Simulation summary

Crystal; System; Method; Remark; Imaginary vibrational frequency of S in the fixed host, lowest of three modes [cm⁻¹]; ν2 of S (fixed host, ν1 ≤ ν2 ≤ ν3) [cm⁻¹]; Highest of the three normal-mode frequencies of sulfur in a rigid host [cm⁻¹]
an extra S atom in amorphous Ti35Si22N43; in one cell, at the highest saddle of the easiest endless path, with nearby atoms Ti 2.29, Ti 2.30, Si 2.39, Ti 2.46, Si 2.59 Å away; r2SCAN; a learned potential made the glass; 112; 228; 430